formula & system & functional & remark & CQ(⁸⁷Sr) [MHz] & η_EFG & spin-up minus spin-down electron count in the atom's Voronoi cell [electrons] & Ns↑ − Ns↓ in the atom's PAW sphere [electrons] & integrated d spin density inside the atomic PAW sphere [electrons] \\
\hline
antiferrodistortive strontium titanate & vacancy on the Sr sublattice, charge -1, spin 1/2, about C1 symmetry, nucleus: Sr with 12 O at 2.55 to 3.03 Å, 3.03 Å from the atom with the most spin & HSE06 & this charge is never the stable one; some of the distortion may be the host's own & 4.49 & 0.21 & -0.002 & -0.002 & -0.002 \\